r²SCAN predicts that an O atom (bonded to 1 In and 2 Ga; 3.65 Å from the defect) at an O vacancy holding one H (charge -1; as H on metal; the missing O was bonded to 1 In and 2 Ga; nearest metals Ga at 1.8 Å, Ga at 2.0 Å, In at 2.4 Å, Ga at 2.8 Å and In at 3.1 Å) in amorphous In-Ga oxide (In:Ga = 2:1) (remark: not checked against measurements; a learned potential made the glass; it may ionize in a larger cell; metals trap two of the electrons, and in HSE06 such forms are almost never as stable as charge +1; without the cell's charged background, about 0.2 eV higher per unit of positive charge; with the core hole its sign may differ) has an initial-state O 1s core-level binding energy shift relative to the O average in the defect-free film of 0.04 eV and an O 1s binding energy shift without final-state effects, relative to the same atom in the absence of the defect of 0.04 eV.
optB88-vdW//rev-vdW-DF2 predicts that atomic N adsorbed on Ru(0001) precovered with 1.3 hfac per nm² (1.59 nm² cell, hfac: hexafluoroacetylacetonate) (remark: the same calculation in rev-vdW-DF2 missed its lab check on clean surfaces; the clean surface's cell may differ in width) has a coverage-induced change in adsorption energy from the clean surface (positive if weaker) of -0.05 eV.
r2SCAN with semicore states predicts that an O atom (bonded to 3 In at 2.06 to 2.12 Å) in amorphous oxide of In and Zn in the atomic ratio 5:1 (sample 7, generated by quenching, no defect introduced) (remark: such values missed their lab check; a learned potential made the glass) has a ¹⁷O C_Q of 5.30 MHz.
HSE06 gives F on O's site next to La on Hf's site in HfZrO4 (Pc) (polar orthorhombic phase, Hf and Zr in alternate (001) planes, charge +1, spin 1/2, on the O site with 1 Hf and 2 Zr at a mean 2.11 Å, about C1 symmetry, nucleus: Hf with 7 O at 2.02 to 2.27 Å, 2.1 Å from the atom with the most spin) (remark: a lower, rearranged state exists; the isotropic part lacks core polarization) a smallest-magnitude principal value of the ¹⁷⁷Hf hyperfine tensor of -24.1 MHz, an intermediate-magnitude principal value of the ¹⁷⁷Hf hyperfine tensor of -25.7 MHz and a hafnium-177 hyperfine interaction tensor eigenvalue farthest from zero of -27.4 MHz.
optB88-vdW//rev-vdW-DF2 gives the reaction Al(C2H5)3* → Al(C2H5)2* + C2H5* on Al-terminated γ-TiAl(110) precovered with 17.5 Al per nm² (A = 1.37 nm²) (remark: the same calculation in rev-vdW-DF2 missed its lab check on clean surfaces' barriers; no saddle was found on the path) a maximum energy along the proposed reaction path, relative to the adsorbed reactant of 0.08 eV, a barrier along the proposed path, relative to the gas-phase reactant of -1.09 eV and a highest energy along the proposed pathway minus the clean-surface value, both relative to the gas phase of 0.02 eV.
r²SCAN gives rutile GeO2 (P42/mnm) with Si on 6.25% of the Ge sites (2.2×10²¹ cm⁻³) (periodic array of neutral dopants, at the undoped r2SCAN lattice, no spin-orbit coupling) (remark: not checked against measurements) a number of delocalized host-band carriers per dopant atom of 0.00.
HSE06 on r2SCAN+rVV10 geometries gives As-doped wurtzite AlN (4.17% anion substitution) (σ = 0, Al₄₈N₄₆As₂ supercell) (remark: this method missed its lab check) a computed Eg (counting any defect levels) of 4.38 eV.
HSE06 predicts that Pd_{Zr} in baddeleyite (ZrO₂) (charge +1, spin 1/2, about C1 symmetry, nucleus: O with 3 Zr at 2.05 to 2.21 Å, 2.76 Å from the atom with the most spin) (remark: a lower, rearranged state exists) has a Fermi contact hyperfine coupling a_iso of ¹⁷O of -8.60 MHz, a ¹⁷O anisotropic HFCC A_aniso (A∥ = A_iso + 2A_aniso) of -7.78 MHz, a ∫(ρ↑ − ρ↓) dV over the atom's Voronoi cell of 0.044 electrons, a s-projected spin magnetization within the atom's PAW sphere of 0.001 electrons and a local p-channel spin population (PAW-sphere projection) of 0.040 electrons.